When ordered In2Se2.5S0.5 [Cm] is calculated with rVV10, the volume per atom is 26.5 Å3/atom.

We ran HSE03 on BeCu2Cl4 [I-42m] (at 4 GPa) and found that its volume per atom is 18.8 Å3/atom.

We ran HSE06 on Ag2GeTe2S [Cmc21] and found that its volume per atom is 28.2 Å3/atom.

When Cs2MoBr5 [P4/mmm] is calculated with HSE06 (remark: not the ground state), the volume per atom is 41.1 Å3/atom.

When tellurium disulfide (TeS2) [R-3m] ((0001) plane strained biaxially by -1%) is calculated with rVV10, the volume per atom is 25.4 Å3/atom.

When PdFeOTe [P4/nmm] (at 1.5 GPa) is calculated with MACE-MPA-0 (machine-learned potential) (remark: doubtful: this method may have relaxed the cell to another structure than the given one), the volume per atom is 17.2 Å3/atom.

When In2GaAs3 [P3m1] is calculated with PET-OMat-S (machine-learned potential), the volume per atom is 27.7 Å3/atom.

We ran r2SCAN on Sn2Cd3STe4 [R3m] and found that its volume per atom is 35.6 Å3/atom.